Simulation summary

RbSbF$_{5}$ (P1) | G0W0 from r2SCAN | theoretical G₀W₀ gap: 7.26 eV